HfZrPt6 [P4/mmm] by r2SCAN → cell volume per atom 16.2 Å3/atom
GdRuSn [P4/nmm] by r2SCAN → max. atomic moment 7.14 Bohr magnetons, saturation magnetisation μ_0M_s 0.00 T, Fermi-level spin polarization magnitude 0.00 %, min(E_non-FM) − E_FM -5 meV per magnetic atom
Bi3GaS6 [Cmc21] by HSE06 → calculated band gap 2.13 eV
Cu2Al2Se3S [C2] by phonons at Γ and the response to a field (r2SCAN) → static dielectric constant ε_s (AMSET input) 8.7, effective polar optical phonon energy 43 meV